Relaxed structures from a DFT study of the reaction N-H* + N-Ti(NH2)3* → (N)2Ti(NH2)2* + NH3 (condensation; following N-H* + TiCl4 → N-TiCl3* + HCl and then N-TiCl3* + NH3 → N-TiCl2(NH2)* + HCl and then N-TiCl2(NH2)* + NH3 → N-TiCl(NH2)2* + HCl and then N-TiCl(NH2)2* + NH3 → N-Ti(NH2)3* + HCl; the grafted Ti is bonded to one NH and one NH2 of the surface) on AlN(10-10), with one NH2 on each top Al and one H on each top N

They can include metastable forms, forms that only their symmetry keeps from distorting, and reference structures, such as a clean host or a free molecule. Many lattices were held, and may come from another functional. Learned potentials proposed many of the starting structures, and made any amorphous part.

A slab (48 Al, 1 Cl, 39 H, 62 N and 1 Ti atoms), relaxed in r2SCAN+rVV10 with the first 72 atoms held:
151
Lattice="10.556 0 0 -4.6852 8.7729 0 0 0 30" pbc="T T F"
H 1.182 0.505 6
H 3.92 1.971 6
H 6.657 3.428 6
H -1.161 4.895 6
H 1.577 6.352 6
H 4.315 7.818 6
H 2.739 0.37 6.476
H 5.476 1.83 6.475
H 8.215 3.294 6.476
H 0.396 4.754 6.476
H 3.135 6.218 6.476
H 5.872 7.679 6.476
N 1.778 0.233 6.77
N 4.515 1.695 6.77
N 7.253 3.156 6.77
N -0.566 4.62 6.77
N 2.173 6.081 6.771
N 4.91 7.544 6.77
H 8.093 1.277 7.665
H 0.274 2.738 7.665
H 3.012 4.201 7.665
H 5.75 5.662 7.665
H -2.068 7.125 7.665
H 0.67 8.586 7.665
Al 1.391 0.721 8.49
Al 4.128 2.183 8.49
Al 6.866 3.645 8.49
Al -0.952 5.107 8.49
Al 1.786 6.569 8.49
Al 4.524 8.031 8.49
N 8.298 0.921 8.608
N 0.48 2.384 8.607
N 3.218 3.846 8.607
N 5.956 5.308 8.607
N -1.863 6.77 8.607
N 0.875 8.232 8.607
N 3.023 0.95 9.423
N 5.761 2.412 9.423
N -2.057 3.875 9.423
N 0.681 5.337 9.423
N 3.418 6.799 9.423
N -4.4 8.261 9.423
Al 6.633 0.752 9.457
Al 9.371 2.214 9.457
Al 1.553 3.676 9.457
Al 4.29 5.138 9.457
Al 7.028 6.6 9.457
Al -0.79 8.062 9.457
Al 0.003 0.001 11.213
N 6.924 0.212 11.232
Al 2.741 1.463 11.213
N -0.894 1.674 11.232
Al 5.479 2.925 11.213
N 1.844 3.136 11.232
Al -2.339 4.387 11.213
N 4.581 4.598 11.232
Al 0.398 5.849 11.213
N -3.237 6.06 11.232
Al 3.136 7.311 11.213
N -0.499 7.522 11.232
Al 5.278 0.001 12.131
N 1.648 0.214 12.116
Al 8.016 1.463 12.131
N 4.386 1.676 12.116
Al 0.198 2.925 12.131
N 7.124 3.138 12.116
Al 2.936 4.387 12.131
N -0.694 4.6 12.116
Al 5.673 5.849 12.131
N 2.043 6.062 12.116
Al -2.145 7.311 12.131
N 4.781 7.524 12.116
Al 1.371 0.735 13.902
N 8.293 0.942 13.919
Al 4.108 2.195 13.906
N 0.477 2.408 13.914
Al 6.847 3.658 13.905
N 3.215 3.868 13.92
Al -0.972 5.119 13.909
N 5.95 5.329 13.919
Al 1.764 6.579 13.904
N -1.868 6.789 13.917
Al 4.505 8.041 13.905
N 0.869 8.253 13.918
Al 6.647 0.73 14.813
N 3.018 0.943 14.805
Al -1.17 2.199 14.812
N 5.758 2.405 14.805
Al 1.567 3.657 14.819
N -2.067 3.87 14.808
Al 4.308 5.115 14.824
N 0.675 5.333 14.81
Al -3.513 6.577 14.822
N 3.409 6.788 14.798
Al -0.78 8.039 14.811
N -4.401 8.254 14.793
Al -0.002 0.027 16.565
N 6.913 0.202 16.61
Al 2.715 1.491 16.578
N -0.888 1.68 16.589
Al 5.479 2.951 16.58
N 1.839 3.141 16.602
Al 8.197 4.406 16.591
N 4.591 4.595 16.615
Al 0.386 5.863 16.592
N 7.314 6.059 16.612
Al 3.126 7.322 16.572
N -0.505 7.52 16.6
N 1.663 0.194 17.429
N 4.391 1.666 17.412
N 7.143 3.097 17.439
N -0.69 4.577 17.426
N 2.054 6.043 17.445
N 4.796 7.511 17.385
Al 8.046 1.425 17.517
Al 0.204 2.905 17.545
Al 2.952 4.356 17.546
Al -2.143 7.288 17.543
Al 0.58 8.764 17.481
Al 5.672 5.841 17.555
H 4.583 7.871 18.325
H 1.42 0.563 18.364
H 4.281 1.959 18.388
H 6.965 3.383 18.412
H -0.844 4.942 18.376
H 2.012 6.343 18.432
N 8.379 0.822 19.218
N 0.493 2.346 19.261
N 3.063 3.897 19.296
N 5.883 5.479 19.314
N -1.838 6.714 19.256
N 0.652 8.391 19.336
H 0.366 7.428 19.516
H 9.314 1.06 19.557
H 1.395 2.71 19.586
H -2.49 5.992 19.559
H 3.814 3.385 19.747
H 4.632 0.204 19.785
H 5.506 4.679 19.803
H -0.179 2.571 19.987
H 2.766 4.607 19.955
H 6.16 6.172 19.995
H -1.775 7.373 20.023
H 3.814 6.629 20.088
Ti 7.129 0.152 20.417
N 2.959 7.055 20.443
Cl 5.76 2.254 20.605
H 2.593 6.461 21.182
N 7.518 0.428 22.263
H 7.205 1.239 22.78
H 3.392 8.59 22.842

A slab (48 Al, 1 Cl, 39 H, 62 N and 1 Ti atoms), relaxed in r2SCAN+rVV10 with the first 72 atoms held:
151
Lattice="10.556 0 0 -4.6852 8.7729 0 0 0 30" pbc="T T F"
H 1.182 0.505 6
H 3.92 1.971 6
H 6.657 3.428 6
H -1.161 4.895 6
H 1.577 6.352 6
H 4.315 7.818 6
H 2.739 0.37 6.476
H 5.476 1.83 6.475
H 8.215 3.294 6.476
H 0.396 4.754 6.476
H 3.135 6.218 6.476
H 5.872 7.679 6.476
N 1.778 0.233 6.77
N 4.515 1.695 6.77
N 7.253 3.156 6.77
N -0.566 4.62 6.77
N 2.173 6.081 6.771
N 4.91 7.544 6.77
H 8.093 1.277 7.665
H 0.274 2.738 7.665
H 3.012 4.201 7.665
H 5.75 5.662 7.665
H -2.068 7.125 7.665
H 0.67 8.586 7.665
Al 1.391 0.721 8.49
Al 4.128 2.183 8.49
Al 6.866 3.645 8.49
Al -0.952 5.107 8.49
Al 1.786 6.569 8.49
Al 4.524 8.031 8.49
N 8.298 0.921 8.608
N 0.48 2.384 8.607
N 3.218 3.846 8.607
N 5.956 5.308 8.607
N -1.863 6.77 8.607
N 0.875 8.232 8.607
N 3.023 0.95 9.423
N 5.761 2.412 9.423
N -2.057 3.875 9.423
N 0.681 5.337 9.423
N 3.418 6.799 9.423
N -4.4 8.261 9.423
Al 6.633 0.752 9.457
Al 9.371 2.214 9.457
Al 1.553 3.676 9.457
Al 4.29 5.138 9.457
Al 7.028 6.6 9.457
Al -0.79 8.062 9.457
Al 0.003 0.001 11.213
N 6.924 0.212 11.232
Al 2.741 1.463 11.213
N -0.894 1.674 11.232
Al 5.479 2.925 11.213
N 1.844 3.136 11.232
Al -2.339 4.387 11.213
N 4.581 4.598 11.232
Al 0.398 5.849 11.213
N -3.237 6.06 11.232
Al 3.136 7.311 11.213
N -0.499 7.522 11.232
Al 5.278 0.001 12.131
N 1.648 0.214 12.116
Al 8.016 1.463 12.131
N 4.386 1.676 12.116
Al 0.198 2.925 12.131
N 7.124 3.138 12.116
Al 2.936 4.387 12.131
N -0.694 4.6 12.116
Al 5.673 5.849 12.131
N 2.043 6.062 12.116
Al -2.145 7.311 12.131
N 4.781 7.524 12.116
Al 1.369 0.731 13.905
N 8.294 0.943 13.919
Al 4.106 2.192 13.904
N 0.478 2.407 13.913
Al 6.845 3.657 13.902
N 3.213 3.868 13.916
Al -0.971 5.121 13.905
N 5.952 5.331 13.917
Al 1.764 6.58 13.907
N -1.866 6.793 13.921
Al 4.503 8.043 13.905
N 0.87 8.253 13.922
Al 6.65 0.729 14.818
N 3.016 0.938 14.803
Al -1.166 2.197 14.811
N 5.755 2.4 14.793
Al 1.566 3.657 14.815
N -2.063 3.87 14.795
Al 4.305 5.121 14.814
N 0.673 5.334 14.814
Al -3.515 6.582 14.821
N 3.408 6.795 14.805
Al -0.774 8.038 14.825
N 6.146 8.254 14.804
Al 10.54 0.019 16.584
N 6.928 0.211 16.619
Al 2.718 1.484 16.575
N -0.883 1.682 16.591
Al 5.462 2.952 16.561
N 1.839 3.138 16.595
Al -2.358 4.415 16.567
N 4.586 4.602 16.592
Al 0.389 5.862 16.598
N -3.233 6.07 16.608
Al 3.127 7.323 16.587
N -0.49 7.523 16.628
N 1.653 0.191 17.426
N 4.39 1.664 17.41
N 7.129 3.118 17.391
N -0.697 4.576 17.428
N 2.055 6.03 17.438
N 4.789 7.496 17.43
Al 5.286 0.012 17.511
Al 8.044 1.466 17.512
Al 0.214 2.907 17.54
Al 2.959 4.349 17.525
Al 5.688 5.822 17.543
Al -2.136 7.299 17.551
H 6.924 3.448 18.343
H 1.44 0.561 18.366
H 4.187 2.025 18.356
H -0.913 4.889 18.382
H 2.041 6.296 18.434
H 4.579 7.792 18.393
N 3.294 3.777 19.228
N 8.382 1.083 19.262
N 0.58 2.406 19.253
N 6.018 5.282 19.26
N -1.878 6.817 19.295
N 0.782 8.507 19.371
H 9.367 1.115 19.529
H 4.264 3.905 19.51
H 1.536 2.575 19.561
H 6.96 5.472 19.592
H -0.974 6.782 19.742
H 0.887 7.534 19.652
H 4.601 0.067 19.795
H -0.036 2.623 20.027
H 2.751 4.211 19.969
H 5.37 5.6 19.976
H -2.542 7.104 20.004
H 6.252 3.151 20.315
Ti 7.109 0.62 20.523
Cl 2.993 6.906 20.545
N 6.089 2.228 20.713
H 5.273 2.295 21.315
N 7.785 0.562 22.306
H 3.509 8.515 22.734
H 7.711 1.324 22.966

A slab (48 Al, 41 H, 63 N and 1 Ti atoms), relaxed in r2SCAN+rVV10 with the first 72 atoms held:
153
Lattice="10.556 0 0 -4.6852 8.7729 0 0 0 30" pbc="T T F"
H 1.182 0.505 6
H 3.92 1.971 6
H 6.657 3.428 6
H -1.161 4.895 6
H 1.577 6.352 6
H 4.315 7.818 6
H 2.739 0.37 6.476
H 5.476 1.83 6.475
H 8.215 3.294 6.476
H 0.396 4.754 6.476
H 3.135 6.218 6.476
H 5.872 7.679 6.476
N 1.778 0.233 6.77
N 4.515 1.695 6.77
N 7.253 3.156 6.77
N -0.566 4.62 6.77
N 2.173 6.081 6.771
N 4.91 7.544 6.77
H 8.093 1.277 7.665
H 0.274 2.738 7.665
H 3.012 4.201 7.665
H 5.75 5.662 7.665
H -2.068 7.125 7.665
H 0.67 8.586 7.665
Al 1.391 0.721 8.49
Al 4.128 2.183 8.49
Al 6.866 3.645 8.49
Al -0.952 5.107 8.49
Al 1.786 6.569 8.49
Al 4.524 8.031 8.49
N 8.298 0.921 8.608
N 0.48 2.384 8.607
N 3.218 3.846 8.607
N 5.956 5.308 8.607
N -1.863 6.77 8.607
N 0.875 8.232 8.607
N 3.023 0.95 9.423
N 5.761 2.412 9.423
N -2.057 3.875 9.423
N 0.681 5.337 9.423
N 3.418 6.799 9.423
N -4.4 8.261 9.423
Al 6.633 0.752 9.457
Al 9.371 2.214 9.457
Al 1.553 3.676 9.457
Al 4.29 5.138 9.457
Al 7.028 6.6 9.457
Al -0.79 8.062 9.457
Al 0.003 0.001 11.213
N 6.924 0.212 11.232
Al 2.741 1.463 11.213
N -0.894 1.674 11.232
Al 5.479 2.925 11.213
N 1.844 3.136 11.232
Al -2.339 4.387 11.213
N 4.581 4.598 11.232
Al 0.398 5.849 11.213
N -3.237 6.06 11.232
Al 3.136 7.311 11.213
N -0.499 7.522 11.232
Al 5.278 0.001 12.131
N 1.648 0.214 12.116
Al 8.016 1.463 12.131
N 4.386 1.676 12.116
Al 0.198 2.925 12.131
N 7.124 3.138 12.116
Al 2.936 4.387 12.131
N -0.694 4.6 12.116
Al 5.673 5.849 12.131
N 2.043 6.062 12.116
Al -2.145 7.311 12.131
N 4.781 7.524 12.116
Al 1.369 0.732 13.902
N 8.295 0.943 13.916
Al 4.107 2.195 13.905
N 0.478 2.408 13.916
Al 6.847 3.659 13.903
N 3.213 3.868 13.922
Al -0.974 5.118 13.908
N 5.952 5.331 13.919
Al 1.763 6.58 13.904
N -1.864 6.792 13.923
Al 4.505 8.041 13.904
N 0.869 8.253 13.916
Al 6.647 0.732 14.806
N 3.015 0.941 14.799
Al -1.169 2.198 14.814
N 5.756 2.408 14.799
Al 1.565 3.656 14.822
N 8.487 3.868 14.807
Al 4.309 5.117 14.821
N 0.674 5.333 14.808
Al -3.51 6.577 14.825
N 3.41 6.788 14.798
Al -0.773 8.042 14.824
N -4.404 8.252 14.796
Al -0.007 0.023 16.569
N 6.918 0.207 16.587
Al 2.719 1.482 16.569
N -0.885 1.68 16.59
Al 5.469 2.951 16.572
N 1.84 3.136 16.611
Al 8.202 4.403 16.592
N 4.59 4.603 16.614
Al 0.375 5.868 16.585
N -3.233 6.059 16.615
Al 3.127 7.333 16.567
N -0.486 7.537 16.624
N 1.662 0.184 17.421
N 4.383 1.672 17.405
N 7.133 3.1 17.435
N -0.685 4.568 17.424
N 2.051 6.047 17.425
N 4.793 7.504 17.405
Al 5.296 0.024 17.522
Al 8.039 1.417 17.509
Al 2.949 4.36 17.53
Al 0.206 2.905 17.55
Al 5.684 5.843 17.553
Al -2.125 7.286 17.552
H 4.171 2.063 18.336
H 4.553 7.89 18.333
H 1.43 0.526 18.364
H 6.974 3.322 18.426
H -0.894 4.979 18.352
H 1.923 6.312 18.404
N 8.371 0.83 19.197
N -1.783 6.688 19.236
N 0.51 2.366 19.267
N 3.253 3.867 19.268
N 5.858 5.518 19.331
N 0.893 8.662 19.357
H 9.336 1.021 19.478
H 1.447 2.37 19.649
H 4.035 4.398 19.652
H -2.572 6.3 19.744
H 6.123 4.662 19.808
H 1.167 7.784 19.79
H 4.76 0.187 19.887
H 2.488 3.935 19.929
H -1.151 7.136 19.883
H -0.137 2.529 20.033
H 5.694 6.242 20.019
H 5.026 2.495 20.25
Ti 7.263 0.983 20.73
N 5.936 2.439 20.698
H 5.914 3.043 21.513
H 3.159 7.299 21.532
N 2.593 8.11 21.753
N 8.388 2.024 21.913
H 8.49 3.032 21.895
H 2.143 7.956 22.647
H 8.889 1.646 22.705

A slab (48 Al, 41 H, 63 N and 1 Ti atoms), relaxed in r2SCAN+rVV10 with the first 72 atoms held:
153
Lattice="10.556 0 0 -4.6852 8.7729 0 0 0 30" pbc="T T F"
H 1.182 0.505 6
H 3.92 1.971 6
H 6.657 3.428 6
H -1.161 4.895 6
H 1.577 6.352 6
H 4.315 7.818 6
H 2.739 0.37 6.476
H 5.476 1.83 6.475
H 8.215 3.294 6.476
H 0.396 4.754 6.476
H 3.135 6.218 6.476
H 5.872 7.679 6.476
N 1.778 0.233 6.77
N 4.515 1.695 6.77
N 7.253 3.156 6.77
N -0.566 4.62 6.77
N 2.173 6.081 6.771
N 4.91 7.544 6.77
H 8.093 1.277 7.665
H 0.274 2.738 7.665
H 3.012 4.201 7.665
H 5.75 5.662 7.665
H -2.068 7.125 7.665
H 0.67 8.586 7.665
Al 1.391 0.721 8.49
Al 4.128 2.183 8.49
Al 6.866 3.645 8.49
Al -0.952 5.107 8.49
Al 1.786 6.569 8.49
Al 4.524 8.031 8.49
N 8.298 0.921 8.608
N 0.48 2.384 8.607
N 3.218 3.846 8.607
N 5.956 5.308 8.607
N -1.863 6.77 8.607
N 0.875 8.232 8.607
N 3.023 0.95 9.423
N 5.761 2.412 9.423
N -2.057 3.875 9.423
N 0.681 5.337 9.423
N 3.418 6.799 9.423
N -4.4 8.261 9.423
Al 6.633 0.752 9.457
Al 9.371 2.214 9.457
Al 1.553 3.676 9.457
Al 4.29 5.138 9.457
Al 7.028 6.6 9.457
Al -0.79 8.062 9.457
Al 0.003 0.001 11.213
N 6.924 0.212 11.232
Al 2.741 1.463 11.213
N -0.894 1.674 11.232
Al 5.479 2.925 11.213
N 1.844 3.136 11.232
Al -2.339 4.387 11.213
N 4.581 4.598 11.232
Al 0.398 5.849 11.213
N -3.237 6.06 11.232
Al 3.136 7.311 11.213
N -0.499 7.522 11.232
Al 5.278 0.001 12.131
N 1.648 0.214 12.116
Al 8.016 1.463 12.131
N 4.386 1.676 12.116
Al 0.198 2.925 12.131
N 7.124 3.138 12.116
Al 2.936 4.387 12.131
N -0.694 4.6 12.116
Al 5.673 5.849 12.131
N 2.043 6.062 12.116
Al -2.145 7.311 12.131
N 4.781 7.524 12.116
Al 1.369 0.732 13.904
N 8.296 0.943 13.916
Al 4.107 2.195 13.905
N 0.478 2.408 13.917
Al 6.846 3.659 13.903
N 3.214 3.869 13.92
Al -0.973 5.119 13.907
N 5.953 5.331 13.918
Al 1.763 6.58 13.904
N -1.865 6.792 13.921
Al 4.503 8.042 13.904
N 0.869 8.254 13.917
Al 6.649 0.733 14.809
N 3.016 0.941 14.801
Al -1.168 2.196 14.816
N 5.756 2.407 14.799
Al 1.568 3.657 14.822
N -2.066 3.868 14.804
Al 4.308 5.119 14.818
N 0.674 5.332 14.81
Al -3.511 6.579 14.822
N 3.408 6.789 14.8
Al -0.774 8.04 14.823
N -4.406 8.252 14.799
Al 10.541 0.023 16.572
N 6.923 0.21 16.591
Al 2.721 1.483 16.573
N -0.888 1.684 16.598
Al 5.467 2.952 16.571
N 1.848 3.142 16.612
Al 8.204 4.402 16.583
N 4.592 4.608 16.606
Al 0.377 5.866 16.586
N -3.226 6.06 16.611
Al 3.124 7.333 16.572
N -0.49 7.529 16.621
N 1.654 0.188 17.417
N 4.39 1.667 17.412
N 7.132 3.104 17.43
N -0.689 4.573 17.428
N 2.049 6.042 17.434
N 4.788 7.495 17.411
Al 5.296 0.012 17.516
Al 8.034 1.426 17.529
Al 0.213 2.909 17.547
Al 2.961 4.363 17.535
Al 5.698 5.841 17.543
Al -2.131 7.295 17.549
H 4.179 2.045 18.348
H 4.576 7.889 18.342
H 1.436 0.539 18.361
H 6.934 3.392 18.395
H -0.899 4.948 18.367
H 1.927 6.315 18.413
N 8.396 0.868 19.216
N 0.573 2.405 19.261
N 3.343 3.885 19.256
N 5.995 5.385 19.287
N -1.781 6.767 19.265
N 0.913 8.562 19.324
H 9.359 1.072 19.494
H 1.526 2.478 19.599
H 4.275 4.151 19.576
H 6.941 5.229 19.614
H -0.946 7.14 19.699
H 1.088 7.645 19.732
H 4.888 0.209 19.92
H -0.047 2.564 20.045
H 2.69 4.034 20.016
H 5.497 5.849 20.039
H -2.521 6.829 19.954
H 3.265 6.48 20.36
Ti 7.454 0.346 20.778
H 5.428 2.099 20.953
N 2.872 7.165 20.998
N 6.089 1.545 21.488
H 2.64 6.688 21.863
N 8.68 0.784 22.193
H 6.128 1.911 22.431
H 9.345 0.138 22.597
H 8.738 1.677 22.666

A slab (48 Al, 41 H, 63 N and 1 Ti atoms), relaxed in r2SCAN+rVV10 with the first 72 atoms held:
153
Lattice="10.556 0 0 -4.6852 8.7729 0 0 0 30" pbc="T T F"
H 1.182 0.505 6
H 3.92 1.971 6
H 6.657 3.428 6
H -1.161 4.895 6
H 1.577 6.352 6
H 4.315 7.818 6
H 2.739 0.37 6.476
H 5.476 1.83 6.475
H 8.215 3.294 6.476
H 0.396 4.754 6.476
H 3.135 6.218 6.476
H 5.872 7.679 6.476
N 1.778 0.233 6.77
N 4.515 1.695 6.77
N 7.253 3.156 6.77
N -0.566 4.62 6.77
N 2.173 6.081 6.771
N 4.91 7.544 6.77
H 8.093 1.277 7.665
H 0.274 2.738 7.665
H 3.012 4.201 7.665
H 5.75 5.662 7.665
H -2.068 7.125 7.665
H 0.67 8.586 7.665
Al 1.391 0.721 8.49
Al 4.128 2.183 8.49
Al 6.866 3.645 8.49
Al -0.952 5.107 8.49
Al 1.786 6.569 8.49
Al 4.524 8.031 8.49
N 8.298 0.921 8.608
N 0.48 2.384 8.607
N 3.218 3.846 8.607
N 5.956 5.308 8.607
N -1.863 6.77 8.607
N 0.875 8.232 8.607
N 3.023 0.95 9.423
N 5.761 2.412 9.423
N -2.057 3.875 9.423
N 0.681 5.337 9.423
N 3.418 6.799 9.423
N -4.4 8.261 9.423
Al 6.633 0.752 9.457
Al 9.371 2.214 9.457
Al 1.553 3.676 9.457
Al 4.29 5.138 9.457
Al 7.028 6.6 9.457
Al -0.79 8.062 9.457
Al 0.003 0.001 11.213
N 6.924 0.212 11.232
Al 2.741 1.463 11.213
N -0.894 1.674 11.232
Al 5.479 2.925 11.213
N 1.844 3.136 11.232
Al -2.339 4.387 11.213
N 4.581 4.598 11.232
Al 0.398 5.849 11.213
N -3.237 6.06 11.232
Al 3.136 7.311 11.213
N -0.499 7.522 11.232
Al 5.278 0.001 12.131
N 1.648 0.214 12.116
Al 8.016 1.463 12.131
N 4.386 1.676 12.116
Al 0.198 2.925 12.131
N 7.124 3.138 12.116
Al 2.936 4.387 12.131
N -0.694 4.6 12.116
Al 5.673 5.849 12.131
N 2.043 6.062 12.116
Al -2.145 7.311 12.131
N 4.781 7.524 12.116
Al 1.37 0.732 13.906
N 8.296 0.943 13.915
Al 4.105 2.194 13.906
N 0.478 2.407 13.917
Al 6.846 3.657 13.903
N 3.212 3.868 13.92
Al -0.974 5.12 13.905
N 5.954 5.331 13.919
Al 1.763 6.58 13.903
N -1.864 6.795 13.923
Al 4.504 8.042 13.903
N 0.868 8.253 13.917
Al 6.648 0.733 14.807
N 3.017 0.943 14.81
Al -1.169 2.195 14.817
N 5.753 2.406 14.799
Al 1.566 3.654 14.822
N -2.065 3.869 14.8
Al 4.309 5.116 14.818
N 0.672 5.331 14.807
Al -3.511 6.581 14.823
N 3.41 6.787 14.795
Al -0.773 8.044 14.826
N -4.406 8.253 14.8
Al 10.539 0.022 16.575
N 6.923 0.21 16.585
Al 2.721 1.484 16.586
N -0.888 1.682 16.598
Al 5.47 2.945 16.575
N 1.843 3.141 16.612
Al 8.2 4.403 16.576
N 4.592 4.6 16.607
Al 0.374 5.869 16.578
N -3.227 6.065 16.613
Al 3.127 7.336 16.563
N -0.487 7.534 16.628
N 1.649 0.19 17.427
N 4.39 1.663 17.431
N 7.138 3.101 17.416
N -0.692 4.578 17.426
N 2.048 6.042 17.41
N 4.786 7.492 17.409
Al 5.309 0.014 17.525
Al 8.036 1.42 17.535
Al 0.207 2.906 17.548
Al 2.957 4.367 17.525
Al 5.691 5.838 17.542
Al -2.131 7.303 17.547
H 4.554 7.892 18.335
H 1.427 0.557 18.365
H 4.221 2.014 18.385
H 6.931 3.426 18.368
H -0.907 4.916 18.374
H 1.94 6.305 18.39
N 8.365 0.835 19.215
N 0.553 2.411 19.267
N 3.27 3.947 19.267
N 6.053 5.349 19.272
N -1.783 6.806 19.277
N 0.985 8.56 19.337
H 9.313 1.075 19.508
H 1.494 2.564 19.615
H 4.218 4.033 19.614
H 7.015 5.485 19.572
H -0.847 6.964 19.63
H 1.379 7.681 19.654
H 0.18 8.735 19.935
H -0.097 2.54 20.036
H 2.636 4.182 20.019
H 5.455 5.693 20.015
H -2.418 7.067 20.023
H 6.122 3.363 20.361
Ti 7.227 0.974 20.772
N 6.016 2.455 20.814
H 5.167 2.466 21.37
H 1.493 7.376 21.673
N 2.057 8.195 21.864
N 8.578 1.616 21.992
H 9.412 1.116 22.279
H 8.45 2.424 22.587
H 2.46 8.097 22.787

A slab (48 Al, 41 H, 63 N and 1 Ti atoms), relaxed in r2SCAN+rVV10 with the first 72 atoms held:
153
Lattice="10.556 0 0 -4.6852 8.7729 0 0 0 30" pbc="T T F"
H 1.182 0.505 6
H 3.92 1.971 6
H 6.657 3.428 6
H -1.161 4.895 6
H 1.577 6.352 6
H 4.315 7.818 6
H 2.739 0.37 6.476
H 5.476 1.83 6.475
H 8.215 3.294 6.476
H 0.396 4.754 6.476
H 3.135 6.218 6.476
H 5.872 7.679 6.476
N 1.778 0.233 6.77
N 4.515 1.695 6.77
N 7.253 3.156 6.77
N -0.566 4.62 6.77
N 2.173 6.081 6.771
N 4.91 7.544 6.77
H 8.093 1.277 7.665
H 0.274 2.738 7.665
H 3.012 4.201 7.665
H 5.75 5.662 7.665
H -2.068 7.125 7.665
H 0.67 8.586 7.665
Al 1.391 0.721 8.49
Al 4.128 2.183 8.49
Al 6.866 3.645 8.49
Al -0.952 5.107 8.49
Al 1.786 6.569 8.49
Al 4.524 8.031 8.49
N 8.298 0.921 8.608
N 0.48 2.384 8.607
N 3.218 3.846 8.607
N 5.956 5.308 8.607
N -1.863 6.77 8.607
N 0.875 8.232 8.607
N 3.023 0.95 9.423
N 5.761 2.412 9.423
N -2.057 3.875 9.423
N 0.681 5.337 9.423
N 3.418 6.799 9.423
N -4.4 8.261 9.423
Al 6.633 0.752 9.457
Al 9.371 2.214 9.457
Al 1.553 3.676 9.457
Al 4.29 5.138 9.457
Al 7.028 6.6 9.457
Al -0.79 8.062 9.457
Al 0.003 0.001 11.213
N 6.924 0.212 11.232
Al 2.741 1.463 11.213
N -0.894 1.674 11.232
Al 5.479 2.925 11.213
N 1.844 3.136 11.232
Al -2.339 4.387 11.213
N 4.581 4.598 11.232
Al 0.398 5.849 11.213
N -3.237 6.06 11.232
Al 3.136 7.311 11.213
N -0.499 7.522 11.232
Al 5.278 0.001 12.131
N 1.648 0.214 12.116
Al 8.016 1.463 12.131
N 4.386 1.676 12.116
Al 0.198 2.925 12.131
N 7.124 3.138 12.116
Al 2.936 4.387 12.131
N -0.694 4.6 12.116
Al 5.673 5.849 12.131
N 2.043 6.062 12.116
Al -2.145 7.311 12.131
N 4.781 7.524 12.116
Al 1.369 0.732 13.902
N 8.296 0.943 13.916
Al 4.107 2.195 13.905
N 0.478 2.408 13.916
Al 6.847 3.659 13.903
N 3.213 3.869 13.922
Al -0.974 5.118 13.909
N 5.952 5.331 13.919
Al 1.763 6.58 13.904
N -1.864 6.792 13.923
Al 4.505 8.042 13.903
N 0.869 8.253 13.916
Al 6.647 0.733 14.806
N 3.015 0.941 14.799
Al -1.169 2.198 14.814
N 5.756 2.408 14.799
Al 1.565 3.657 14.822
N 8.487 3.868 14.808
Al 4.309 5.118 14.821
N 0.674 5.334 14.809
Al -3.51 6.577 14.825
N 3.41 6.788 14.798
Al -0.772 8.042 14.824
N -4.404 8.252 14.796
Al -0.007 0.024 16.569
N 6.918 0.208 16.588
Al 2.718 1.482 16.569
N -0.886 1.68 16.591
Al 5.469 2.951 16.572
N 1.84 3.137 16.611
Al 8.202 4.403 16.592
N 4.59 4.603 16.614
Al 0.374 5.869 16.585
N -3.233 6.06 16.615
Al 3.126 7.334 16.567
N -0.485 7.538 16.625
N 1.661 0.184 17.42
N 4.382 1.673 17.405
N 7.133 3.1 17.436
N -0.685 4.568 17.424
N 2.051 6.047 17.425
N 4.792 7.505 17.404
Al 5.296 0.025 17.523
Al 8.039 1.416 17.511
Al 2.949 4.361 17.529
Al 0.206 2.905 17.55
Al 5.684 5.845 17.552
Al -2.125 7.287 17.552
H 4.17 2.064 18.335
H 4.554 7.889 18.333
H 1.429 0.528 18.362
H 6.972 3.321 18.426
H -0.894 4.979 18.352
H 1.923 6.312 18.404
N 8.368 0.83 19.201
N -1.782 6.69 19.237
N 0.511 2.364 19.266
N 3.254 3.869 19.267
N 5.857 5.524 19.33
N 0.892 8.668 19.358
H 9.333 1.018 19.482
H 1.448 2.373 19.648
H 4.032 4.405 19.652
H -2.57 6.305 19.747
H 6.127 4.671 19.809
H 1.176 7.795 19.794
H 4.759 0.188 19.887
H 2.487 3.933 19.927
H -1.146 7.138 19.88
H -0.136 2.517 20.033
H 5.687 6.249 20.016
H 5.028 2.507 20.236
Ti 7.262 1.002 20.735
N 5.935 2.454 20.689
H 5.914 3.069 21.495
H 3.16 7.35 21.623
N 2.559 8.149 21.788
N 8.401 2.045 21.901
H 8.534 3.049 21.854
H 8.87 1.68 22.719
H 2.066 8.008 22.662
